DFT results

Q: What does PBEsol ΔSCF on r2SCAN+rVV10 geometries give for a C atom (in a molecule with no bond to the surface; bonded to N and 2 C) of intact adsorbed aniline on amorphous SiO2 with 4.1 Si-CH3 per nm² (coverage 0.69 per nm²) (remark: not checked against measurements; one small patch, and a learned potential made the glass)?
A: The core-level C 1s binding-energy shift (relative to C bonded to N and 2 C in gaseous aniline) is -1.30 eV.